Calculated properties

Au₄BaCeGe₄ (P4/mmm) by r2SCAN (remark: the magnetic order is undecided) => largest local moment 1.05 μB, spontaneous magnetization 0.00 T, magnitude of the spin polarization at the Fermi level 0.00 %, lowest energy among non-FM spin configurations, referenced to FM -3 meV per magnetic atom
AlO₃Si (P3̄1m) by AFQMC on cohesion (with the RPA's size correction) => auxiliary-field QMC cohesive energy E_coh 6.31 eV per atom, ratio of the correlation contribution to the total cohesive energy 30.2 %